{"compound": "Br7 Cs2 In1 Sn2", "space_group": "I4/mmm", "method": "r2SCAN+rVV10", "m_h* (ab plane) [m_e]": 0.12}
{"compound": "8H-SiC", "space_group": "P63mc", "measured": "SiC (4H, P63mc): hole mass 0.66 m_e (in the basal plane), hole mass 1.75 m_e (along c)", "method": "DFT-r2SCAN", "m_h* (ab plane) [m_e]": 1.1, "effective hole mass along the crystallographic c axis [m_e]": 1.3}
{"compound": "Cr2 Li3 Pu1 Se6", "space_group": "C2/m", "method": "DFT-r2SCAN", "m*_h (7° off [10−1]) [m_e]": 1.2, "m*_h (9° off [101]) [m_e]": 1.9, "hole effective mass along the b axis [m_e]": 4.0}
{"compound": "C12H12DyNaO12", "space_group": "C2221", "method": "r2SCAN+rVV10", "effective hole mass along the crystallographic c axis [m_e]": 1.0}
{"compound": "Fe2Ta2O7", "space_group": "C2/m", "method": "r2SCAN+U", "hole effective mass along the b axis [m_e]": 5.5}
{"compound": "CaCl2·2H2O", "space_group": "Pbcn", "method": "r2SCAN+rVV10", "hole effective mass along the b axis [m_e]": 1.3, "m_h* (∥ a) [m_e]": 19}
{"compound": "Cu1 Sc1 Se1 Sr1 Te2", "space_group": "Cmcm", "method": "r2SCAN+rVV10", "m_h* (∥ a) [m_e]": 0.21, "hole effective mass along the b axis [m_e]": 0.67, "effective hole mass along the crystallographic c axis [m_e]": 1.2}
{"compound": "Fe1 In2 O8 Pu1", "space_group": "Cmmm", "method": "r2SCAN+U", "m_h* (∥ a) [m_e]": 0.74, "effective hole mass along the crystallographic c axis [m_e]": 3.3, "hole effective mass along the b axis [m_e]": 14}
{"compound": "As1 Cs1 Zn1", "space_group": "P-6m2", "method": "r2SCAN+rVV10", "m_h* (ab plane) [m_e]": 0.30, "effective hole mass along the crystallographic c axis [m_e]": 13}
{"compound": "Fr3 Pa1 S4", "space_group": "Cmmm", "method": "r2SCAN+rVV10", "hole effective mass along the b axis [m_e]": 0.81, "m_h* (∥ a) [m_e]": 1.3, "effective hole mass along the crystallographic c axis [m_e]": 1.6}
{"compound": "Cs1 O6 Se2 Tl3", "space_group": "P-3", "method": "DFT-r2SCAN", "m_h* (ab plane) [m_e]": 1.2, "effective hole mass along the crystallographic c axis [m_e]": 0.57}
{"compound": "In3 Mo1 O7", "space_group": "P21", "method": "r2SCAN+U", "hole effective mass along the b axis [m_e]": 2.6, "hole effective mass at 3° from the c* axis [m_e]": 7.6, "m_h at 3° to [100] [m_e]": 20}